r²SCAN+rVV10//rev-vdW-DF2 predicts that the reaction Ti(N(CH3)2)2* → Ti(CH3NCH2)(N(CH3)2)* + H* on Si/Ti-terminated C54-TiSi2(131) (axes a < b < c) (remark: the same calculation in rev-vdW-DF2 missed its lab check) has an ETS − EIS, with the adsorbed reactant as initial state of 0.53 eV.
DFT-HSE06 gives silicon on the nitrogen site adjacent to a hydrogen interstitial defect in beta-N₄Si₃ (charge +1, spin 1/2, on the N site with 3 Si at a mean 1.74 Å, about Cs symmetry, nucleus: Si with 1 H at 1.47 Å and 3 Si at 2.19 to 2.36 Å, part of the defect and with the most spin) (remark: this charge is never the stable one; the isotropic part lacks core polarization) a ²⁹Si HFC Axx (principal value of smallest magnitude) of -215 MHz, a ²⁹Si hyperfine parameter A2 (principal values ordered by magnitude) of -216 MHz and a silicon-29 hyperfine interaction along the principal axis of strongest coupling of -389 MHz.
optB88-vdW//rev-vdW-DF2 gives the reaction Ru(Me-amd)2(CO)2* → Ru(Me-amd)(CO)2* + Me-amd* on Al-terminated RuAl(100) (Me-amd: N,N'-dimethylacetamidinate) (remark: this method puts whole depositions too far uphill) a ΔE_rxn (species adsorbed separately) of -3.50 eV.
r²SCAN+rVV10 predicts that GaMe3 adsorbed on bare In0.5Ga0.5As(110) (coverage 0.69 per nm², intact) (remark: this method missed its lab check; the alloy is an ordered stand-in; at best metastable, as a reacted form is lower in r2SCAN+rVV10) has a ΔE_ads (negative means binding) of -1.06 eV.